compound	symmetry	method	ΔHf [eV atom⁻¹]
sodalite-type C4A3	-	r2SCAN+rVV10	-3.3
SrSn2N2	R-3m, no. 166	r2SCAN+rVV10	-0.3